Task: estimate the r²SCAN+rVV10 result for PhSH adsorbed on bare TiN(100) (undissociated, 0.86 molecules/nm²) (remark: this method missed its lab check).
Answer: adsorption energy, defined as E(adsorbate/surface) − E(surface) − E(free adsorbate) -1.20 eV

Q: What does r2SCAN give for slip by 1/3[-1-123] on (11-22) in InP (P63mc) (between atomic planes 1.33 Å apart)?
A: The Burgers vector magnitude of the slip is 8.015 Å.

Task: estimate the r2SCAN result for a Zn atom (neighbours O at 1.95, 2.01, 2.04 and 2.47 Å; H at 1.70 Å; nearest metal Zn at 3.01 Å; 1.7 Å from the defect) at an O vacancy holding one H (charge +1; as H on metal; the missing O was bonded to 2 In and 2 Zn; nearest metals Zn at 1.7 Å, Zn at 2.0 Å, In at 2.1 Å, In at 3.0 Å and In at 3.5 Å) in a-InGaZnO₄ model prepared by cooling at 270 K/ps (remark: not checked against measurements; a learned potential made the glass; without the cell's charged background, about 0.2 eV higher per unit of positive charge; with the core hole its sign may differ).
Answer: ΔEB(Zn 1s, initial state) with respect to the pristine-film Zn average 0.81 eV and initial-state Zn 1s core-level shift (CLS) from the same atom's binding energy in the pristine structure 0.80 eV

Task: estimate the transition-state theory on r²SCAN+rVV10 result for the reaction MoCl5 → MoCl4* + Cl* (opening one of the surface's Si-O bonds) on amorphous SiO2 with 4.1 F per nm² (1.45 nm² cell, gas at 10 Pa) (remark: this method missed its lab check on sticking probabilities; one patch of a glass that a learned potential made; the slab has a lower form; with estimated vibrations).
Answer: log10 of the pre-exponential factor for the reaction from the adsorbed state in s⁻¹ at 250 °C 12.0 and log10 of the forward rate constant from the adsorbed state (s⁻¹) at 250 °C 0.0

Task: estimate the HSE06 on r²SCAN+rVV10 geometries result for Mg-Hf co-doped h-BN-like AlN (4.17% Mg, 4.17% Hf of cation sites), constrained to be planar (fully relaxed, single Al₄₄Mg₂Hf₂N₄₈ SQS) (remark: not checked against measurements).
Answer: energy difference from the wurtzite phase, E − E_wurtzite 179.5 meV per formula unit

Q: What does HSE06+D3(BJ)//r²SCAN+rVV10 give for a single Rh adatom on Si(100)-(2×1), with one NH2 and one H on each dimer, and every NH2 on the same side of the row (including any reaction with the surface) (remark: the same calculation in r2SCAN+rVV10 missed its lab check; may include a change of the surface itself; an atom lies within the surface; it reacts with the surface, and a lower structure may well be missing)?
A: The energy required to remove the adatom from the surface to vacuum as a free atom is 4.53 eV.

Q: What does HSE06 give for Cr on Ga's site in β-Ga2O3 (C2/m) (in its lowest form at each charge) (remark: the supercell may bias an open shell's anisotropy; not checked against measurements)?
A: The sensitivity of the defect formation energy to biaxial tensile strain in the (001) plane, charge state +2, electron chemical potential at the VBM is -15 meV/% and the formation energy change per unit tensile strain under [100] uniaxial stress, q = +2, EF at the valence band maximum is -4 meV/%.

Q: What does r²SCAN ΔSCF on r²SCAN+rVV10 geometries give for an N atom (in C10H31N5Ta; bonded to 2 C and Ta; one of 4 alike) of reacted Ta(NMe2)5 (turned into C10H31N5Ta (with H from the slab, on Hf and O)) on OH-terminated m-HfO₂(1̄11) (terminal OH: 2.3 nm⁻², bridging OH: 2.3 nm⁻²) (coverage = 0.76/nm2) (remark: its lab check passed, but had no case like this; other products may be lower)?
A: The N 1s XPS peak position on a binding-energy scale zeroed at the adsorbate-free surface's vacuum level and calibrated with one measured line is 402.31 eV.

Q: What does r2SCAN give for wurtzite AlN with Gd on 8.33% of the cation sites ((0001) film at -3% biaxial strain, one quasi-random Al44Gd4N48 cell, single domain) (remark: not checked against measurements)?
A: The e33 is 1.00 C m⁻², the e31 is -0.74 C m⁻², the e15 is -0.57 C m⁻² and the clamped-film piezoelectric coefficient e31,f is -1.04 C m⁻².

Task: estimate the ωB97M(2)//PBE0-D3(BJ) result for the gas-phase reaction In(vinyl)3 → InH(vinyl)2 + C2H2 (remark: not checked against measurements).
Answer: single-step barrier height in enthalpy at 298 K 224.2 kJ/mol

Q: What does r²SCAN+rVV10 give for a Cu adatom on a pseudomorphic monolayer of Zn on Cu(111) (remark: the added element's arrangement is assumed)?
A: The d(ad–Zn), shortest, most stable site is 2.33 Å, the height h at the preferred adsorption site, above the top atom of the clean surface is 1.68 Å, the atoms-in-molecules (AIM) charge at the lowest-energy site is -0.04 e and the magnitude of the Hirshfeld atomic spin population N↑ − N↓ of the adatom at the minimum-energy site is 0.00 Bohr magnetons.

Q: What does a collision-limit estimate on PBE0-D3(BJ) give for the gas-phase reaction InH(NMe2)2 → In(NMe2)2 + H (remark: not checked against measurements)?
A: The log10 of an upper bound on the high-pressure rate constant in s⁻¹ at 200 °C is -13.8, the log10 of an upper bound on the high-pressure rate constant in s⁻¹ at 300 °C is -8.5 and the log10 of an upper bound on the high-pressure rate constant in s⁻¹ at 400 °C is -4.7.